| crystal | symmetry | case | functional | remark | result |
|---|---|---|---|---|---|
| hexagonal aluminum nitride (AlN) | P63mc | Sb substituting for N at the I1 intrinsic stacking fault on (0001), in the q = 0 charge state | r²SCAN | - | antimony Bader net charge at the nearest site to the fault plane -2.19 e; shortest interatomic distance from Sb at the site adjacent to the fault plane (closest site) 2.36 Å; Q_Bader(Sb), far from the fault -2.20 e; nearest-neighbor distance of Sb far from the fault 2.357 Å; ΔV_rel at a site remote from the fault plane 24.4 Å^3 |
| Sb interstitial in a-Si3N4 | - | charge state q = 0, lowest-energy site per supercell, averaged over supercells | r²SCAN | a learned potential made the glass; the guest binds to a flaw of the glass in some cells | q_Bader(Sb) 0.62 e; total spin magnetic moment 1 Bohr magnetons |
| Ru | P63/mmc | Sb on Ru's site at the top of the slip by 1/3[1-100] on (0001) | r²SCAN | - | antimony Bader net charge at the nearest site to the fault plane 0.34 e; shortest interatomic distance from Sb at the site adjacent to the fault plane (closest site) 2.683 Å; Q_Bader(Sb), far from the fault 0.42 e; nearest-neighbor distance of Sb far from the fault 2.713 Å; ΔV_rel at a site remote from the fault plane 5.8 Å^3 |
| hexagonal lanthana | - | antimony replacing lanthanum, charge 0, atom: Sb with 4 O at 2.05 to 2.14 Å, part of the defect | r²SCAN | - | ground-state Bader charge of Sb 1.87 e |
| hexagonal indium(III) nitride (InN) | P63mc | Sb substituting for N at the I1 intrinsic stacking fault on (0001), in the q = 0 charge state | r²SCAN | - | antimony Bader net charge at the nearest site to the fault plane -0.74 e; shortest interatomic distance from Sb at the site adjacent to the fault plane (closest site) 2.62 Å; Q_Bader(Sb), far from the fault -0.76 e; nearest-neighbor distance of Sb far from the fault 2.619 Å; ΔV_rel at a site remote from the fault plane 26.0 Å^3 |
| cubic gallium(III) arsenide (GaAs) | F-43m | substitutional Sb on the As site at the (111) intrinsic stacking fault, in the q = 0 charge state | r2SCAN (VASP) | - | antimony Bader net charge at the nearest site to the fault plane -0.4 e; d_min(Sb–Ga) at the site closest to the fault plane 2.592 Å; Sb off-site displacement (site nearest the fault plane) 0.01 Å; Q_Bader(Sb), far from the fault -0.4 e; distance from Sb to its nearest Ga neighbor in the bulk-like region far from the fault 2.588 Å; Sb off-site displacement (far from the fault plane) 0.00 Å |
| one Sb atom on free-standing pristine monolayer h-BN | - | where it lands | r2SCAN+rVV10 | - | q_Bader(Sb) 0.02 e; Hirshfeld spin moment of Sb 2.83 Bohr magnetons; total spin magnetic moment 3 Bohr magnetons; nearest-neighbour Sb–N distance 3.52 Å; nearest-neighbour Sb–B distance 3.73 Å |
| hexagonal silicon carbide (SiC) | P63mc | substitutional Sb on the Si site at the (5,3) triple Shockley stacking fault on the (0001) plane, 4H, Zhdanov sequence towards the Si face, q = +1 | r2SCAN (VASP) | - | antimony Bader net charge at the nearest site to the fault plane 1.7 e; d_min(Sb–C) at the site closest to the fault plane 2.060 Å; Sb off-site displacement (site nearest the fault plane) 0.00 Å; Q_Bader(Sb), far from the fault 1.7 e; distance from Sb to its nearest C neighbor in the bulk-like region far from the fault 2.062 Å; Sb off-site displacement (far from the fault plane) 0.00 Å |
| single Sb atom on suspended single-layer 1H-WSe2 with one V_Se in the top face | - | as-landed position, atom supplied from below | r2SCAN+rVV10 | - | q_Bader(Sb) 0.04 e; Hirshfeld spin moment of Sb 2.69 Bohr magnetons; total spin magnetic moment 3 Bohr magnetons; nearest-neighbour Sb–Se distance 3.69 Å |
| cubic rhodium metal (Rh) | Fm-3m | substitutional Sb on the Rh site at the (111) intrinsic stacking fault | r²SCAN | - | antimony Bader net charge at the nearest site to the fault plane 0.72 e; shortest interatomic distance from Sb at the site adjacent to the fault plane (closest site) 2.723 Å; Q_Bader(Sb), far from the fault 0.72 e; nearest-neighbor distance of Sb far from the fault 2.72 Å; ΔV_rel at a site remote from the fault plane 5.5 Å^3 |
| corundum (aluminum oxide) | - | antimony replacing aluminum, charge 0, atom: Sb with 6 O at 2.12 to 2.25 Å, part of the defect | r²SCAN | - | ground-state Bader charge of Sb 2.04 e |
| Sb interstitial in a-SiO2 | - | charge state q = +1, lowest-energy site per supercell, averaged over supercells | r²SCAN | a learned potential made the glass | q_Bader(Sb) 0.95 e; total spin magnetic moment 1.5 Bohr magnetons |
| clean GaSb(110) slab | - | surface Sb atom (bonded to 3 Ga; level with the surface's top heavy atom; one of 6 alike) | r2SCAN on r2SCAN+rVV10 geometries | - | Bader charge on Sb in the ground state -0.29 e |
| Sb interstitial in a-W2N | - | relaxation started from the biggest holes in the network, averaged over sites | r²SCAN | a learned potential made the glass | QTAIM charge of Sb at the equilibrium position -0.31 e; volume enclosed by the zero-flux surfaces around Sb at its equilibrium site 21.6 Å^3; local magnetic moment of Sb in the relaxed position 0.0 Bohr magnetons; relaxed NN distance around Sb 2.71 Å |
| Sb interstitial in a-Zr61Ni39 | - | relaxation started from the biggest holes in the network, averaged over sites | r²SCAN | a learned potential made the glass | QTAIM charge of Sb at the equilibrium position -1.47 e; volume enclosed by the zero-flux surfaces around Sb at its equilibrium site 28.0 Å^3; local magnetic moment of Sb in the relaxed position 0.0 Bohr magnetons; relaxed NN distance around Sb 2.70 Å |
| Co | P63/mmc | cleavage through a sheet of Sb on Co sites in the (0001) plane, 4.78 Sb per nm² or 1 per 4 primitive cells of the plane, neutral cell, cut between atomic planes 1.98 Å apart, with Sb on the relaxed surface after cleaving | GGA-PBEsol | - | Sb Bader charge 0.12 e; shortest Sb-Co interatomic distance 2.585 Å; vertical position of Sb with respect to the outermost host atom (positive outward) 0.80 Å; Sb site moment, m(Sb) 0.02 Bohr magnetons |